Calculated properties

Rb₂CaSn₂Se₄ [C2/m, No. 12], (100) facet, 7.7-Å-thick slab / DFT-HSE06 / mean nearest-neighbour (NN) spacing: 2.919 Å / extent of the slab's atomic coordinates along the surface normal: 6.199 Å / shortest interatomic distance: 2.696 Å
KN₃ [R3̄m, No. 166], (112̄0) facet, 10.3-Å-thick slab / DFT-HSE06 / mean nearest-neighbour (NN) spacing: 1.579 Å / extent of the slab's atomic coordinates along the surface normal: 8.251 Å / shortest interatomic distance: 1.173 Å
Hg₄ZnSe₄Te [Imm2, No. 44], (010) facet, 8.7-Å-thick slab / DFT-r2SCAN / mean nearest-neighbour (NN) spacing: 2.575 Å / extent of the slab's atomic coordinates along the surface normal: 7.188 Å / shortest interatomic distance: 2.466 Å
zinc-blende BeO, (110) facet, 13.4-Å-thick slab / DFT-HSE06 / mean nearest-neighbour (NN) spacing: 1.607 Å / extent of the slab's atomic coordinates along the surface normal: 12.01 Å / shortest interatomic distance: 1.523 Å
Cs2VF4 [I4/mmm], (100) surface, 6.3 Å film / DFT-HSE06 (remark: not the ground state) / mean nearest-neighbour (NN) spacing: 2.355 Å / extent of the slab's atomic coordinates along the surface normal: 4.265 Å / shortest interatomic distance: 2.058 Å
IrCoAl₂ [P4/mmm, No. 123], (110) facet, 10.3-Å-thick slab / DFT-r2SCAN / mean nearest-neighbour (NN) spacing: 2.474 Å / extent of the slab's atomic coordinates along the surface normal: 8.665 Å / shortest interatomic distance: 2.395 Å
GdRu₂B₂ [Fddd, No. 70], (010) facet, 4.4-Å-thick slab / DFT-PBEsol / mean nearest-neighbour (NN) spacing: 2.110 Å / extent of the slab's atomic coordinates along the surface normal: 2.736 Å / shortest interatomic distance: 1.963 Å
MnSeF [P3m1], sheet, 1 layer / r2SCAN+rVV10 / mean nearest-neighbour (NN) spacing: 2.279 Å / distance between the outermost atomic planes: 2.553 Å / cell parameter a: 3.356 Å